DFT results

formula; space group; case; method; remark; result
MoSeS (molybdenum sulfoselenide); C2/m; (100) in-plane biaxial strain of +2%, no out-of-plane cell relaxation; GFN1-xTB (tight binding); doubtful: it relaxed to a cell whose proportions differ from the given one's by over 8%; electron effective mass m* 0.84 m_e
HfTaTi2Si4; Pmm2; -; PBE; -; "cell parameter a 3.670 angstrom; lattice constant b 7.512 angstrom; lattice constant c 4.596 angstrom; mass density 7.438 g/cc; ⟨dNN⟩ 2.604 angstrom; minimum distance from Ti to its nearest neighbors 2.563 angstrom"
Ca2AgIn; Amm2; -; PBE; -; softest optical mode frequency at q = 0 (negative if unstable) 74.03 cm-1
FePtPdNi; Pmmm; ε_biax = -0.75% in the (010) plane; EAM (force field); -; mean atomic volume 12.8 A^3/atom
TiSn3S8; Pm; ε_biax = -0.8% in the (001) plane; PBE+D3(BJ); -; "E_strain 1.345 meV atom⁻¹; average in-plane stress (σxx + σyy)/2 (tensile > 0) -1.220 GPa"
Hf4Ti3N7; C2/m; -; r²SCAN; -; "cell parameter a 13.66 angstrom; lattice constant b 3.117 angstrom; lattice constant c 7.655 angstrom; mass density 10.52 g/cc; ⟨dNN⟩ 2.169 angstrom; interaxial angle β in the conventional cell 112.2 deg"
Ge2SiN4; Cc; -2% uniaxial strain along [010]; PBEsol; -; mean atomic volume 10.6 A^3/atom
Sr2NCl; R-3m; -4.5% biaxial strain in the (0001) plane, other dimensions held; PBE; without LO-TO splitting; highest optical phonon frequency at Γ 425 cm-1